Calculated properties

compound; symmetry; method; result
VMoB2; Amm2; DFT-r2SCAN; "bare Drude plasma energy 5.57 eV; minimum unscreened ħω_p over polarizations 4.86 eV; localised surface plasmon Q factor (−ε1/ε2) for 633 nm light 0.03; absorptance averaged over the solar spectrum in the opaque limit 40 %; visible transmittance T_vis at a film thickness of 10 nm 23 %; width of the hyperbolic frequency range 0.00 eV"
YMg7; Fm-3m; DFT-r2SCAN; "bare Drude plasma energy 5.57 eV; lowest plasmon energy 11.07 eV; localised surface plasmon Q factor (−ε1/ε2) for 633 nm light 0.85; absorptance averaged over the solar spectrum in the opaque limit 25 %; visible transmittance T_vis at a film thickness of 10 nm 29 %; mean ε2 over 800–2500 nm (interband only, no Drude term) 38"